At the DFT-PBEsol level, Ge substituting for Ga (site 3 of 4) in InGa4AlSb6 [P3m1] (1 in 12) shows a unit-cell parameter a of 4.407 Å, a cell parameter along the c axis of 21.35 Å, an average distance from the impurity site to the 4 nearest atoms of 2.710 Å and a change in cell volume per atom of 0.573 %.
According to DFT-PBE, CaCu5-type Cu5La has a density of states N(E) averaged over approximately E_F ± 0.4 eV of 0.624 states/eV per atom.
According to DFT-PBE, In3Ga4P7 [P1] has a calculated maximum gap around the Fermi energy of 1.103 eV and a calculated gap between the highest occupied and lowest unoccupied levels of 1.103 eV.
At the DFT-PBE level, sodium bismuth fluoride [R-3m] shows a calculated E_gap of 4.47 eV.
According to DFT-r2SCAN, a (11-20) slab of SnSi3 [R3m] (hydrogen-terminated film, 6.1 Å thick) has an electron affinity (EA) of 3.31 eV.
At the HSE06@PBE level, a (001)-oriented slab of lead sulfide (approximately 12 Å thick, with Sn on the outermost Pb sites) shows a calculated E_gap of 1.45 eV.
According to DFT-r2SCAN, P on the S site in Zn2STe [R3m] (1/7 substitution) (remark: doubtful: it includes the strain energy of another functional's geometry) has a ΔE_sub of 1.62 eV.
At the DFT-PBEsol level, P on the As site (next to 2 Ga and 2 In) in GaIn2As3 [I-4m2] (1/15 substitution) shows a unit-cell parameter a of 4.185 Å, a cell parameter along the c axis of 17.90 Å, an average distance from the impurity site to the 4 nearest atoms of 2.483 Å and a change in cell volume per atom of -0.785 %.